one additional O atom incorporated in an amorphous Ta75Si25 matrix, in one cell, at the most stable site, with nearby atoms Ta 2.13, Ta 2.17, Ta 2.19, Ta 2.21, Ta 2.22, Ta 2.47 Å away, without zero-point energy by RPBE on rescaled r2SCAN geometries (remark: not checked against measurements; a learned potential made the glass) → solution energy per atom at the most stable site relative to triplet O2 gas -3.35 eV
an extra H atom in amorphous WSi2, in one cell, at the most stable site, with nearby atoms W 1.78, Si 1.79, Si 2.55 Å away, without zero-point energy by r²SCAN (remark: not checked against measurements; a learned potential made the glass) → energy of solution per solute atom at the most favorable site with respect to gas-phase H2 0.02 eV
one additional O atom incorporated in an amorphous Ti35Al15N50 matrix, in one cell, at the most stable site, with nearby atoms Al 1.81, Ti 1.96, Ti 2.22, Ti 2.31 Å away, without zero-point energy by PBEsol on rescaled r2SCAN geometries (remark: not checked against measurements; a learned potential made the glass) → solution energy per atom at the most stable site relative to triplet O2 gas -5.00 eV
an extra B atom in amorphous Ta2N, in one cell, at the most stable site, with nearby atoms Ta 2.24, Ta 2.25, Ta 2.27, Ta 2.42, Ta 2.43, Ta 2.51, Ta 2.78 Å away, without zero-point energy by r²SCAN (remark: not checked against measurements; a learned potential made the glass) → solution energy at the most stable site (per atom, from α-rhombohedral B) -1.74 eV